Simulation summary

We ran r²SCAN shifted to the HSE06 gap on CaCoN [P4/mmm, #123] and found that its calculated absorption onset relative to the band gap is 0.00 eV, its threshold energy for direct absorption of 10 per micrometer is 1.05 eV and its theoretical maximum power conversion efficiency of a 0.5 μm thick solar cell from direct absorption is 25.2 %.
When Ba4OSe3 [Pmm2] is calculated with r²SCAN+rVV10, the crystallographic density D_x is 5.06 g/cm³.
We ran DFT (r2SCAN) on PdCu12Au3 [P4/mmm, #123] and found that its electronic DOS at the Fermi energy is 0.23 per eV per atom.
When Sn3SbTe2 [I4mm, #107] is calculated with r²SCAN+rVV10, the elastic constant C11 is 89.4 GPa, the elastic constant C12 is 54.2 GPa, the elastic constant C13 is 8.3 GPa, the elastic constant C33 is 71.2 GPa, the elastic constant C44 is 9.3 GPa and the elastic constant C66 is 54.3 GPa.
We ran DFT (r2SCAN) on LaCeS2F2 [P4mm, #99] and found that its N_V (300 K) is 2.7e+20 cm^-3, its valence-band separation E_v1 − E_v2 within the VBM spin channel is 1.42 eV and its absolute energy difference between the majority- and minority-spin VBMs is 1.46 eV.
We ran DFT (r2SCAN) on KCd2RhF8 [P2/m, #10] and found that its valence-band separation E_v1 − E_v2 is 0.01 eV.
We ran DFT (r2SCAN) on La2Pt4AuAl3 [P-4m2, #115] and found that its electronic density of states N(E_F) with SO coupling is 0.42 per eV per atom.
We ran DFT (r2SCAN) on ErNiSn [Pnma, #62] and found that its elastic constant C11 is 163 GPa, its elastic constant C12 is 48.0 GPa, its elastic constant C13 is 65.5 GPa, its elastic constant C22 is 163 GPa, its elastic constant C23 is 105 GPa and its elastic constant C33 is 162 GPa.
We ran DFT (r2SCAN) on La3Mg3Zn8 [Immm, #71] (remark: metallic, and in good metals electrons carry most of the heat) and found that its ratio of bulk modulus to shear modulus is 1.96, its longitudinal acoustic velocity is 4.21 km s⁻¹, its transverse sound velocity is 2.32 km s⁻¹, its average sound velocity is 2.59 km s⁻¹, its Debye temp. is 279 K and its glass limit of κ_lat is 0.65 W m⁻¹ K⁻¹.
When Sc2Ti4Ga3C3 [C2/c] is calculated with DFT (r2SCAN), the Ga 4p electron count per atom (filled states) is 2.5, the occupied Ga 4p band center relative to the Fermi level is -2.78 eV, the C 2p electron count per atom (filled states) is 3.4 and the occupied C 2p band center relative to the Fermi level is -3.13 eV.
We ran r²SCAN+rVV10 on C5H13ClN2O2S [P21/m] and found that its m*_h (8° off [10−1]) is 2.0 m_e and its m*_h (8° off [101]) is 4.9 m_e.
We ran DFT (r2SCAN) on CaCePt4 [F-43m, #216] and found that its volume-normalised absorption cross-section of a small spherical particle in water over 400–700 nm is 15 μm²/μm³ and its volume-normalised absorption cross-section of a small spherical particle in water over 700–1350 nm is 4.7 μm²/μm³.